Simulation summary

With HISS, we obtain for germanium incorporated on the phosphorus sublattice in cubic InP (space group F-43m) (net spin 1 μB at charge 0 and 0 μB at charge -1) (remark: such values missed their lab check) a vertical optical emission energy, conduction band to defect, charge 0 before capture of 1.03 eV and a vertical absorption energy for exciting a valence band electron to the defect at charge 0 of 0.70 eV.